Task: estimate the PET-MAD-S 1.6 (machine-learned potential) result for TlBeBr₃ (C2/m, no. 12).
Answer: arithmetic mean of the Voigt and Reuss shear moduli 6.37 GPa, VRH-averaged elastic modulus E 16.24 GPa, Poisson's ratio (Hill) 0.275, vL (polycrystal) 2.017 km/s, transverse elastic wave velocity in the polycrystal 1.124 km/s and θD from elastic constants 120.1 K

Task: estimate the PET-OMat-S (machine-learned potential) result for ScYSe₂ (R3m, no. 160).
Answer: arithmetic mean of the Voigt and Reuss shear moduli 42.97 GPa, VRH-averaged elastic modulus E 108.8 GPa, elastic constant C11 123.3 GPa, elastic constant C12 45.77 GPa, elastic constant C13 59.06 GPa and elastic constant C33 126.2 GPa

Q: What does MACE-MPA-0 (machine-learned potential) give for WCo8 (I4/mmm)?
A: The arithmetic mean of the Voigt and Reuss shear moduli is 115.5 GPa, the VRH-averaged elastic modulus E is 294.8 GPa, the elastic constant C11 is 397.5 GPa, the elastic constant C12 is 89.62 GPa, the elastic constant C13 is 169.4 GPa and the elastic constant C33 is 320.7 GPa.

Task: estimate the MACE-MPA-0 (machine-learned potential) result for Ag2GaBO4 (I-4).
Answer: arithmetic mean of the Voigt and Reuss shear moduli 31.48 GPa, VRH-averaged elastic modulus E 87.14 GPa, elastic constant C11 179.8 GPa, elastic constant C12 108.2 GPa, elastic constant C13 106.0 GPa and elastic constant C33 139.1 GPa

Task: estimate the PET-OMAD-S (machine-learned potential) result for Pb6Sn6S8TeSe3 (Cm).
Answer: arithmetic mean of the Voigt and Reuss shear moduli 24.86 GPa, VRH-averaged elastic modulus E 64.36 GPa, largest normal-mode wavenumber at the simulation cell's Brillouin-zone center 216.1 cm⁻¹, ΔH_mix relative to Pb₃Sn₃S₄Se₂ (P3m1) and Pb₃Sn₃S₄Te₂ (P3m1) 2.846 meV atom⁻¹, Poisson's ratio (Hill) 0.295 and vL (polycrystal) 3.522 km/s

Task: estimate the PET-OMat-S (machine-learned potential) result for Ga₂In₄Sb₅P (C2, no. 5).
Answer: arithmetic mean of the Voigt and Reuss shear moduli 10.28 GPa, VRH-averaged elastic modulus E 28.38 GPa, largest normal-mode wavenumber at the simulation cell's Brillouin-zone center 190.5 cm⁻¹, Poisson's ratio (Hill) 0.381, vL (polycrystal) 2.854 km/s and transverse elastic wave velocity in the polycrystal 1.253 km/s

Task: estimate the PET-OMat-S (machine-learned potential) result for CuRh₃ (I4/mmm, no. 139).
Answer: arithmetic mean of the Voigt and Reuss shear moduli 87.49 GPa, VRH-averaged elastic modulus E 231.6 GPa, elastic constant C11 288.8 GPa, elastic constant C12 186.5 GPa, elastic constant C13 180.0 GPa and elastic constant C33 294.8 GPa

Task: estimate the PET-MAD-S 1.6 (machine-learned potential) result for MoTi₄Zr₂N₇ (C2/m, no. 12).
Answer: arithmetic mean of the Voigt and Reuss shear moduli 125.7 GPa, VRH-averaged elastic modulus E 322.0 GPa, Poisson's ratio (Hill) 0.281, vL (polycrystal) 7.980 km/s, transverse elastic wave velocity in the polycrystal 4.405 km/s and θD from elastic constants 669.5 K

Task: estimate the PET-MAD-S 1.6 (machine-learned potential) result for SnBe₂SiAs₄ (I4̄, no. 82).
Answer: arithmetic mean of the Voigt and Reuss shear moduli 48.97 GPa, VRH-averaged elastic modulus E 119.1 GPa, elastic constant C11 116.3 GPa, elastic constant C12 45.75 GPa, elastic constant C13 47.08 GPa and elastic constant C33 117.7 GPa

Task: estimate the EAM (force field) result for FeNi4Al (C2/m).
Answer: arithmetic mean of the Voigt and Reuss shear moduli 48.81 GPa, VRH-averaged elastic modulus E 127.8 GPa, Poisson's ratio (Hill) 0.309, vL (polycrystal) 4.848 km/s, transverse elastic wave velocity in the polycrystal 2.550 km/s and θD from elastic constants 373.9 K

Q: What does MACE-MPA-0 (machine-learned potential) give for Al₆Ag (I4/mmm, no. 139)?
A: The arithmetic mean of the Voigt and Reuss shear moduli is 24.76 GPa, the VRH-averaged elastic modulus E is 67.73 GPa, the elastic constant C11 is 122.1 GPa, the elastic constant C12 is 68.26 GPa, the elastic constant C13 is 67.29 GPa and the elastic constant C33 is 118.5 GPa.

Task: estimate the GGA-PBEsol result for ZnBaSeS (P2/m, no. 10).
Answer: arithmetic mean of the Voigt and Reuss shear moduli 14.14 GPa, VRH-averaged elastic modulus E 36.24 GPa, ΔH_mix relative to BaZnSe₂ (P42/m) and BaZnS₂ (P42/m) -0.323 meV atom⁻¹, Poisson's ratio (Hill) 0.282, vL (polycrystal) 3.385 km/s and transverse elastic wave velocity in the polycrystal 1.865 km/s

Task: estimate the GGA-PBEsol result for TaLaBa₂O₆ (C2/m, no. 12).
Answer: arithmetic mean of the Voigt and Reuss shear moduli 44.53 GPa, VRH-averaged elastic modulus E 120.1 GPa, Poisson's ratio (Hill) 0.348, vL (polycrystal) 5.142 km/s, transverse elastic wave velocity in the polycrystal 2.481 km/s and θD from elastic constants 330.5 K

Q: What does PET-OMAD-S (machine-learned potential) give for ordered Ta₀.₂₅Nb₀.₇₅Ru (P4/mmm, no. 123)?
A: The arithmetic mean of the Voigt and Reuss shear moduli is 65.61 GPa, the VRH-averaged elastic modulus E is 179.8 GPa, the elastic constant C11 is 350.0 GPa, the elastic constant C12 is 151.3 GPa, the elastic constant C13 is 191.6 GPa and the elastic constant C33 is 311.8 GPa.

Task: estimate the PET-MAD-S 1.6 (machine-learned potential) result for Ga₂InTlPd₈Nb₄ (Fmmm, no. 69).
Answer: arithmetic mean of the Voigt and Reuss shear moduli 42.04 GPa, VRH-averaged elastic modulus E 114.2 GPa, largest normal-mode wavenumber at the simulation cell's Brillouin-zone center 235.0 cm⁻¹, ΔH_mix relative to Nb₂Pd₄InGa (Pmmm) and Nb₂Pd₄TlGa (Pmmm) 3.715 meV atom⁻¹, Poisson's ratio (Hill) 0.358 and vL (polycrystal) 4.222 km/s

Task: estimate the r²SCAN result for Ga₃As₂N (Cmc2₁, no. 36).
Answer: arithmetic mean of the Voigt and Reuss shear moduli 61.20 GPa, VRH-averaged elastic modulus E 152.4 GPa, ΔH_mix relative to GaN (P63mc) and GaAs (P63mc) 128.7 meV atom⁻¹, Poisson's ratio (Hill) 0.245, estimated Vickers hardness (empirical correlation) 9.241 GPa and vL (polycrystal) 5.648 km/s

Task: estimate the PET-MAD-S 1.6 (machine-learned potential) result for IrRuY₈Se₆ (Immm, no. 71).
Answer: arithmetic mean of the Voigt and Reuss shear moduli 31.86 GPa, VRH-averaged elastic modulus E 81.41 GPa, largest normal-mode wavenumber at the simulation cell's Brillouin-zone center 180.5 cm⁻¹, ΔH_mix relative to Y₄IrSe₃ (Cmmm) and Y₄RuSe₃ (Cmmm) 1.996 meV atom⁻¹, Poisson's ratio (Hill) 0.277 and vL (polycrystal) 4.074 km/s

Q: What does PET-MAD-S 1.6 (machine-learned potential) give for Y₃Mg₂ (P4/mmm, no. 123)?
A: The arithmetic mean of the Voigt and Reuss shear moduli is 23.06 GPa, the VRH-averaged elastic modulus E is 57.88 GPa, the elastic constant C11 is 56.79 GPa, the elastic constant C12 is 28.45 GPa, the elastic constant C13 is 33.55 GPa and the elastic constant C33 is 49.63 GPa.

Q: What does MACE-MPA-0 (machine-learned potential) give for Ta6Co7 (R-3m)?
A: The arithmetic mean of the Voigt and Reuss shear moduli is 77.11 GPa, the VRH-averaged elastic modulus E is 207.3 GPa, the elastic constant C11 is 324.0 GPa, the elastic constant C12 is 161.6 GPa, the elastic constant C13 is 164.1 GPa and the elastic constant C33 is 368.4 GPa.

Q: What does r²SCAN give for Ni₄ZrTi₂Si₄ (Immm, no. 71)?
A: The arithmetic mean of the Voigt and Reuss shear moduli is 116.4 GPa, the VRH-averaged elastic modulus E is 289.1 GPa, the Poisson's ratio (Hill) is 0.242, the vL (polycrystal) is 7.472 km/s, the transverse elastic wave velocity in the polycrystal is 4.362 km/s and the θD from elastic constants is 609.8 K.

Task: estimate the HSE result for Al₉Mn₂Ba (P6/mmm, no. 191) (remark: doubtful).
Answer: arithmetic mean of the Voigt and Reuss shear moduli 51.95 GPa, VRH-averaged elastic modulus E 123.2 GPa, elastic constant C11 133.9 GPa, elastic constant C12 46.69 GPa, elastic constant C13 25.03 GPa and elastic constant C33 129.4 GPa

Task: estimate the PET-OMat-S (machine-learned potential) result for NiTa₆Ge₂ (P6̄2m, no. 189).
Answer: arithmetic mean of the Voigt and Reuss shear moduli 81.69 GPa, VRH-averaged elastic modulus E 214.9 GPa, elastic constant C11 309.4 GPa, elastic constant C12 135.7 GPa, elastic constant C13 151.9 GPa and elastic constant C33 253.6 GPa

Q: What does MACE-MPA-0 (machine-learned potential) give for ScYO₄ (Cm, no. 8)?
A: The arithmetic mean of the Voigt and Reuss shear moduli is 59.47 GPa, the VRH-averaged elastic modulus E is 159.2 GPa and the Poisson's ratio (Hill) is 0.338.

Task: estimate the r²SCAN result for TiGe₂ (P2₁/m, no. 11).
Answer: arithmetic mean of the Voigt and Reuss shear moduli 80.12 GPa, VRH-averaged elastic modulus E 195.2 GPa, Poisson's ratio (Hill) 0.218, vL (polycrystal) 5.782 km/s, transverse elastic wave velocity in the polycrystal 3.470 km/s and θD from elastic constants 452.9 K

Task: estimate the PET-OMat-S (machine-learned potential) result for AlNi₂Ru₄Ti₂Si₃ (I4mm, no. 107).
Answer: arithmetic mean of the Voigt and Reuss shear moduli 88.47 GPa, VRH-averaged elastic modulus E 232.3 GPa, largest normal-mode wavenumber at the simulation cell's Brillouin-zone center 412.8 cm⁻¹, Poisson's ratio (Hill) 0.313, vL (polycrystal) 6.478 km/s and transverse elastic wave velocity in the polycrystal 3.381 km/s

Q: What does HSE give for GaSi₃C₃N (Pm, no. 6)?
A: The arithmetic mean of the Voigt and Reuss shear moduli is 175.8 GPa, the VRH-averaged elastic modulus E is 418.6 GPa, the Poisson's ratio (Hill) is 0.190, the estimated Vickers hardness (empirical correlation) is 26.55 GPa, the vL (polycrystal) is 10.66 km/s and the transverse elastic wave velocity in the polycrystal is 6.596 km/s.

Task: estimate the PET-MAD-S 1.6 (machine-learned potential) result for AlKFr₂Cl₆ (Fm3̄m, no. 225).
Answer: arithmetic mean of the Voigt and Reuss shear moduli 11.76 GPa, VRH-averaged elastic modulus E 30.09 GPa, elastic constant C11 46.82 GPa, elastic constant C12 10.69 GPa, elastic constant C44 8.76 GPa and Poisson's ratio (Hill) 0.279

Q: What does PET-OMAD-S (machine-learned potential) give for LaLu3Te2SeS (Pm)?
A: The arithmetic mean of the Voigt and Reuss shear moduli is 28.25 GPa, the VRH-averaged elastic modulus E is 73.93 GPa, the largest normal-mode wavenumber at the simulation cell's Brillouin-zone center is 298.3 cm⁻¹, the ΔH_mix relative to La₄Te₂SeS (P2/m) and Lu₄Te₂SeS (P2/m) is -0.943 meV atom⁻¹, the Poisson's ratio (Hill) is 0.308 and the vL (polycrystal) is 3.449 km/s.

Q: What does PET-OMat-S (machine-learned potential) give for BiZn₂Ba₄Sb₃ (Cm, no. 8)?
A: The arithmetic mean of the Voigt and Reuss shear moduli is 14.31 GPa, the VRH-averaged elastic modulus E is 36.74 GPa, the largest normal-mode wavenumber at the simulation cell's Brillouin-zone center is 136.3 cm⁻¹, the ΔH_mix relative to Ba₂ZnBi₂ (Cmc21) and Ba₂ZnSb₂ (Cmc21) is -0.475 meV atom⁻¹, the Poisson's ratio (Hill) is 0.284 and the vL (polycrystal) is 2.939 km/s.

Q: What does PET-OMat-S (machine-learned potential) give for MoW₂Ta (F4̄3m, no. 216)?
A: The arithmetic mean of the Voigt and Reuss shear moduli is 105.4 GPa, the VRH-averaged elastic modulus E is 278.6 GPa, the elastic constant C11 is 419.8 GPa, the elastic constant C12 is 179.5 GPa, the elastic constant C44 is 96.59 GPa and the Poisson's ratio (Hill) is 0.321.

Task: estimate the MACE-MPA-0 (machine-learned potential) result for CuBS2 (I-42d).
Answer: arithmetic mean of the Voigt and Reuss shear moduli 47.43 GPa, VRH-averaged elastic modulus E 124.0 GPa, elastic constant C11 155.0 GPa, elastic constant C12 83.87 GPa, elastic constant C13 85.79 GPa and elastic constant C33 143.4 GPa

Q: What does MACE-MPA-0 (machine-learned potential) give for AlZnCu₄ (C2/m, no. 12)?
A: The arithmetic mean of the Voigt and Reuss shear moduli is 40.80 GPa, the VRH-averaged elastic modulus E is 110.3 GPa, the Poisson's ratio (Hill) is 0.352, the vL (polycrystal) is 4.860 km/s, the transverse elastic wave velocity in the polycrystal is 2.321 km/s and the θD from elastic constants is 333.4 K.